First-principles data

Task: estimate the PBEsol result for Sr$_{3}$Mn$_{2}$O$_{8}$ (R$\bar{3}$m) (keeping the Ba$_{3}$Mn$_{2}$O$_{8}$ lattice).
Answer: largest spin moment on one atom 1.600 μB

Task: estimate the PBEsol result for Ba$_{2}$Zr$_{2}$Ni$_{3}$O$_{8}$ (I4/mmm) (remark: doubtful).
Answer: largest spin moment on one atom 0.178 μB

Task: estimate the WC result for ilmenite-type MnSnO3 (R-3) (remark: not the ground state).
Answer: largest spin moment on one atom 4.306 μB

Q: What does r²SCAN give for Li$_{3}$Mn$_{2}$Ni$_{5}$O$_{12}$ (C2)?
A: The largest spin moment on one atom is 2.960 μB.

Task: estimate the PBEsol result for a freestanding sheet of CoC$_{2}$N$_{2}$S$_{2}$ (uniaxially strained in-plane by +6%, normal to a shortest lattice vector, remaining dimensions unchanged).
Answer: largest spin moment on one atom 0.849 μB

In experiments on unstrained Tm (hexagonal, P63/mmc), the ordered moment is 7 μB (for Tm, neutron diffraction).
Task: estimate the PBE result for hcp Tm (P63/mmc) (+1.5% biaxial strain in the (0001) plane).
Answer: largest spin moment on one atom 1.212 μB

Q: What does PBE give for RbVF$_{3}$ (P6$_{3}$/mmc)?
A: The largest spin moment on one atom is 2.646 μB.

Q: What does PBE give for a freestanding sheet of GeCrTe$_{3}$ (under an in-plane biaxial strain of +4%)?
A: The largest spin moment on one atom is 2.910 μB, the energy relative to the unstrained cell is 25.90 meV/atom and the mean in-plane stress, positive in tension is 2.421 N/m.